First-principles data

compound & symmetry & case & theory & remark & result \\
\hline
cubic diamond (C) & - & N$_{C}$–Al$_{C}$ pair, in its lowest form at each charge & DD-r2SCAN & - & donor level (+/0) above E$_{v}$ 0.14 eV; shift per unit pressure of the (+1/0) defect level measured from the valence band edge, E$_{T}$ − E$_{V}$ 0 meV/GPa; pressure coefficient of E$_{C}$ − ε(+1/0) 6 meV/GPa \\
hexagonal La$_{2}$O$_{3}$ & P-3m1, no. 164 & Si$_{La}$ center, net spin 1 μB at charge 0 and 0 μB at charge -1, in a metastable form at charge 0 & DD-r2SCAN & one charge is never the lowest (negative U); the host also self-traps holes; such values missed their lab check & vertical PL energy, valence band hole captured by the defect at q = -1 2.80 eV; Franck-Condon photoionization energy for hole release from charge 0 5.57 eV \\
bare tetragonal SrTiO3(001), SrO-ended & - & ordered monolayer of the carboxylic acid C9H18O2 (R-COOH → RCOO* + H*, R = octyl, H* on a surface anion), 3.3 molecules per nm², 1 per cell & rev-vdW-DF2 & this kind of calculation missed its lab check; such changes were mostly too negative & coating-induced vacuum level shift without band bending 1.48 eV \\
hydroxylated m-HfO$_{2}$(-111) surface with 2.3 nm⁻² terminal and 2.3 nm⁻² bridging OH & - & reaction O-H* + BBr3 → O-BBr2* + HBr (first ligand exchange), 1.31 nm² cell & r2SCAN+rVV10 & the saddle covers only a later part of the step; so low a frequency is only rough & lower limit of the transition-state imaginary vibrational frequency 100 cm-1 \\
amorphous phase of In-Ga-Zn-O with 3:2:1 cation stoichiometry & - & In atom (bonded to 6 O; 2.67 Å from the defect) at interstitial H (charge +1; as a hydroxyl; nearest metals Zn at 2.3 Å, In at 2.4 Å, In at 2.6 Å, In at 2.7 Å and In at 3.5 Å) & LAK on r2SCAN geometries & such values missed their lab check, which had only other elements; a learned potential made the glass & ¹¹⁵In C_Q 166 MHz \\
low-density amorphous InGaZnO$_{4}$ (5.24 g/cm³) & - & In atom (with a share of the trapped electrons; neighbours O at 2.07, 2.13 and 2.21 Å; nearest metal In at 2.84 Å; 1.78 Å from the defect) at an O vacancy with one H 4.2 Å away (charge -1; as H on metal; the missing O was bonded to 2 In and 1 Zn; the metals nearest to the vacant site are In at 1.6 Å, In at 1.8 Å, Zn at 2.2 Å, Zn at 2.6 Å and In at 3.4 Å) & LAK ΔSCF on r2SCAN geometries & not checked against measurements; a learned potential made the glass; metals trap two of the electrons, and in HSE06 such forms are almost never as stable as charge +1; without the cell's charged background, about 0.2 eV higher per unit of positive charge & E$_{B}$(In 3d) − ⟨E$_{B}$(In 3d, defect-free film)⟩ -0.15 eV \\
reaction SiH$_{3}$CH$_{3}$* → CH$_{3}$* + SiH$_{3}$* on Si-terminated TaSi$_{2}$(10-12) precovered with 7.9 CH$_{3}$O per nm² & - & 1.53 nm² cell & harmonic transition-state theory on optB88-vdW//rev-vdW-DF2 & the same calculation in rev-vdW-DF2 missed its lab check on clean surfaces' barriers; the layer has a lower arrangement that the search missed; the barrier may be too high, as the path starts above the reactants' lowest state; the surface itself rearranges; counts from the reactant's rearranged layer; the top may be too high, as its layer is in a higher form than the reactant's; the search may have missed a lower arrangement of the layer; may include a further rebuilding of the surface & log10 of the unblocked reaction probability per gas-surface encounter at 300 °C (no blocking by the layer) -34.5 \\
ZnTe (F-43m) at 6.25% Sb occupancy of the Te site (1.1×10²¹ Sb atoms per cm³) & - & periodic array of neutral dopants, at the undoped r2SCAN+rVV10 lattice, no spin-orbit coupling & LAK on r2SCAN geometries & not checked against measurements & change in VBM energy due to doping, with the host atom cores as reference 0.254 eV; retained spectral weight at the valence band maximum (VBM) 86 %; atom-projected weight of Sb at the valence band edge E$_{V}$ 16 %; change in CBM energy due to doping, with the host atom cores as reference 0.120 eV; Bloch character retained by the conduction band edge 98 %; Sb character of the CBM 2.7 % \\
amorphous Si$_{2}$N$_{2}$O with NH$_{2}$, OH and NH surface densities of 1.7, 3.4 and 3.4 nm⁻², respectively & - & etch step (*N)(*O)2Si(NH2) + HF(g) + H2O(g) → (*N)(*O)SiF(NH2) + *OH + H2O(g) (HF breaking the Si-O back bond, with H2O as the proton's relay), at the Si that starts bonded to O at 1.63, O at 1.64, N at 1.71 and N at 1.72 Å, whose 1.63 Å bond breaks, 1.18 nm² cell & r2SCAN+rVV10 & not checked against measurements; its edge-sharing tetrahedra may be unusually reactive; one patch of a glass that a learned potential made; one site of one small amorphous model; the surface is metastable, as it has a lower form & reaction energy from separated reactants to separated products -0.34 eV; reaction energy from separated reactants to adsorbed products -1.30 eV \\
α-quartz GeO$_{2}$ & - & v$_{Ge}$ center, net spin 1 μB at charge -1 and 0 μB at charge -2, in a metastable form at charge -1 & HISS & one charge is never the lowest (negative U); such values missed their lab check & classical (Franck-Condon) emission energy for radiative electron capture at charge -1 0.77 eV; vertical electron photoionization energy of the defect in charge state -2 5.02 eV; vertical PL energy, valence band hole captured by the defect at q = -2 1.89 eV; Franck-Condon photoionization energy for hole release from charge -1 6.14 eV \\
diffusion of the interstitial N along the coincidence interface of tetragonal MoSi2(110) with two sheets of graphene & - & matched at 4:13 surface cells, rotated by 13.9°, graphene strained by 2.1% and 1.8% & RPBE+D4 & the same calculation in r2SCAN missed its lab check; an idealized interface & defect segregation energy, E$_{seg}$, from the MoSi$_{2}$ bulk to the boundary (negative for attraction) -4.09 eV \\
GeSe (amorphous) & - & reaction Ge-Se + CH3OH → Ge-OCH3 + H-Se of one molecule with one Ge-Se bond, mean over 3 typical bonds & rev-vdW-DF2 on r2SCAN+rVV10 geometries & barely checked against measurements; a learned potential made the glass; probably about 0.2 eV too low, to judge by coupled cluster on molecules; many such bonds gave no path; at some sites a higher saddle may lie on the way; at some sites it includes a lasting rearrangement of the glass & barrier height ΔE‡ relative to the infinitely separated molecule and glass 2.20 eV \\